Hf2Co2Sn in No. 127; r²SCAN; quadrupole coupling size (Co): 44.1 MHz; highest NQR line (Co): 8.80 MHz; field gradient Vzz (Sn): 10.8 ×10²¹ V/m²; field gradient's asymmetry (Sn): 0.00
minyulite (KAl2(PO4)2(OH)·4H2O); r²SCAN+rVV10; hole density of states mass: 12 m_e; effective density of valence states at 300 K: 1.1e+21 per cm³; distance to the next valence band: 0.00 eV